[r2SCAN meta-GGA] Sr4RuFeO8 (Cmmm), neutral O vacancy (next to 1 Fe), 28-atom cell, from the pure elements: E_form = 3.29 eV
[GGA-PBEsol] Ni5Al (P-62m, #189): mean atomic volume = 10.7 Å^3/atom
[r2SCAN meta-GGA] HgPo (P3_121, #152), aluminum incorporated on the mercury sublattice (AlHg), 1 out of 12 (remark: doubtful): energy of substitution = 0.08 eV
[r2SCAN meta-GGA] SnS2 (Fm-3m): cell length a = 6.431 Å, density = 4.566 g/cm3, mean NN distance = 2.785 Å, average bond length from Sn to its 8 closest atoms = 2.785 Å [experimental value: SnS2 (P-3m1): density 4.5 g/cm³ (288 to 298 K)]
[MACE-MPA-0 (machine-learned potential)] PdAg15 (P-6m2, #187), neutral silver-site vacancy (VAg) (site 1 of 5), 32-atom supercell, Ag-rich conditions: E_form = 0.67 eV
[r2SCAN meta-GGA] Li2UN2 (P-3m1, #164), (11-20) face, 6.9 Å thin film: workfunction = 2.45 eV
[HSE06 hybrid DFT] InGa2AsSb2 (Imm2): cell length a = 4.338 Å, length of lattice vector b = 12.94 Å, lattice constant c = 6.135 Å, density = 5.523 g/cm3, mean NN distance = 2.562 Å, minimum nearest-neighbour distance = 2.469 Å
[r2SCAN meta-GGA] Ti2CrCo (Fm-3m, #225), niobium incorporated on the titanium sublattice (NbTi), 1 out of 16 (remark: doubtful): electronic density of states near the Fermi level (within about 0.4 eV) = 0.881 states/eV per atom, spin polarisation of the electronic states near the Fermi level = -21.73 %, total magnetic moment per cell = 13.61 Bohr magnetons, max. atomic spin moment ms = 2.677 Bohr magnetons
[HSE06 hybrid DFT] In8As7Sb (P-4m2, #115), neutral arsenic-site vacancy (VAs) (site 1 of 3), 32-atom simulation cell: theoretical largest energy gap near the Fermi level = 0.672 eV, theoretical energy gap between occupied and unoccupied states = 0.000 eV
[r2SCAN meta-GGA] Pt5NiAs (Pmmm, #47), phosphorus incorporated on the arsenic sublattice (PAs), 1 out of 4: total magnetic moment per cell = 0.000 Bohr magnetons
[HSE06 hybrid DFT] Ta2NbMo3 (P4/mmm, #123), neutral molybdenum-on-tantalum antisite (MoTa), 24-atom supercell, referenced to the pure elements (remark: doubtful: it includes the strain energy of another functional's geometry): E_form = 0.25 eV
[GGA-PBEsol] Ru3Rh2CoAl6 (Immm), neutral Co-on-Ru antisite (site 2 of 2), 24-atom cell: electronic density of states near the Fermi level (within about 0.4 eV) = 0.413 states/eV per atom
[GGA-PBEsol] L12 NbIr3, rhenium incorporated on the niobium sublattice (ReNb), 1 out of 8: energy of substitution = 2.22 eV
[r2SCAN meta-GGA] CuIn5 (I4/mcm, #140), platinum incorporated on the copper sublattice (PtCu), 1 out of 4 (remark: doubtful): energy of substitution = -1.68 eV
[GGA-PBEsol] BiSeBr, neutral Bi-on-Br antisite in a sheet, 36-atom cell, from the pure elements: E_form = 3.03 eV
[DFT-LDA] CdHgZnTe3 (P3m1, #156), neutral tellurium-site vacancy (VTe) (site 1 of 6), 36-atom supercell, referenced to the pure elements (remark: doubtful: it includes the strain energy of another functional's geometry): E_form = 2.18 eV
[r2SCAN meta-GGA] Cd4S3Te (Cm, #8): electron effective mass = 0.13 m0
[BEEF-vdW] BaRh2In (P6_3/mmc, #194), (10-10) face, 12.0 Å thin film (remark: doubtful: it includes the strain energy of another functional's geometry): specific surface energy = 1.12 J/m²
[r2SCAN meta-GGA] Ca2RhPd3Ge4 (P-4m2, #115) (remark: doubtful: the k-mesh, or the interpolation on it, may be too coarse): cell length a = 4.143 Å, lattice constant c = 10.70 Å
[HSE06+D3(BJ)] In2Ga2TeSe2S (Pm, #6): harmonic mean of the directional hole effective masses = 0.312 m0
[GGA-PBEsol] Sr5AgZn4 (P4/mmm), (101) surface, 3.7 Å film: workfunction = 2.98 eV
[HSEsol] magnetite (Fe3O4) (Fd-3m): electronic density of states near the Fermi level (within about 0.4 eV) = 0.213 states/eV per atom, spin polarisation of the electronic states near the Fermi level = -100 %, max. atomic spin moment ms = 4.000 Bohr magnetons [experimental value: ordered moment 3.82 μB (single crystal, for Fe, 298 K, A (tetrahedral) site, 1.2% Ti, room temperature uncertain)]
[DFT-LDA] Sc2ZnO4 (Fd-3m), In substituting for Zn, 1 in 4: theoretical largest energy gap near the Fermi level = 2.478 eV, theoretical energy gap between occupied and unoccupied states = 0.000 eV
[r2SCAN meta-GGA] In2GaAlN4 (P-42m, #111), neutral aluminum-on-gallium antisite (AlGa), 32-atom supercell, referenced to the pure elements: E_form = -1.87 eV
[r²SCAN+rVV10] SnZrO3 (R-3, #148), two-dimensional structure, 1 layer thick: ionization potential (IP) = 5.88 eV
[AM05] CaPbHf2O6 (Imm2, #44), silver incorporated on the calcium sublattice (AgCa), 1 out of 4: theoretical largest energy gap near the Fermi level = 3.204 eV, theoretical energy gap between occupied and unoccupied states = 0.000 eV
[GGA-PBEsol] InAl4N5 (I-4, #82): C33 = 265.4 GPa, C44 = 151.7 GPa, polycrystalline Poisson's ratio ν (Hill average) = 0.267, Vickers hardness predicted by an empirical model = 15.49 GPa, aggregate compressional wave velocity VP = 8.667 km s⁻¹, vt (polycrystal) = 4.886 km s⁻¹
[LDA+U] HNiOF (R3m, #160), neutral hydrogen-site vacancy (VH), 28-atom simulation cell: total magnetic moment per cell = 15 Bohr magnetons, max. atomic spin moment ms = 1.829 Bohr magnetons
[r2SCAN meta-GGA] MgB4 (Pnma, #62), (001) face, 3.7 Å thin film: mean NN distance = 1.804 Å, film thickness measured between the outermost atomic centers = 2.289 Å, minimum nearest-neighbour distance = 1.659 Å
[HSE06 hybrid DFT] Hf4CuGa (P4/mcc, #124), neutral interstitial boron atom (B_i), 24-atom supercell, referenced to the pure elements (remark: doubtful: it includes the strain energy of another functional's geometry): E_form = 0.11 eV
[mBEEF] BaSr2Zr2PbO9 (P3m1, #156): electron effective mass = 0.62 m0
[mBEEF] MnFeGe (Pmmn, #59), (010) face, 7.5 Å thin film (remark: doubtful: it includes the strain energy of another functional's geometry): specific surface energy = 1.72 J/m²